Simulation summary

DFT (PBE) predicts that MoTa2VO8 (space group Cm, monoclinic) (remark: doubtful: the cell and its end members may not have kept one structure) has an E_mix (ref. MoV3O8 and MoTa3O8, both Cm) of -37.78 meV atom⁻¹.